DFT results

* barium iridium oxide BaIrO5 (#2), (010) face, film 11.6 angstroms in thickness: vdW-DF-cx (remark: doubtful: it includes the strain energy of another functional's geometry) surface energy σ 0.64 J/m2
* Zr2Ti3Ir (R-3m), Hf substituting for Zr, 1 in 8: DFT-r2SCAN mean density of states in a window of roughly ±0.4 eV centred on EF 1.112 states/eV per atom
* intermetallic Sc4PtAu2Zn (#166): DFT-PBEsol (remark: without LO-TO splitting) maximum zone-center phonon frequency (no LO-TO splitting) 238 1/cm
* Fischer's salt (CoK3N6O12), neutral oxygen self-interstitial (O_i), 44-site supercell, all Δμ = 0 relative to the elemental phases: DFT-PBEsol defect formation enthalpy ΔHf -0.04 eV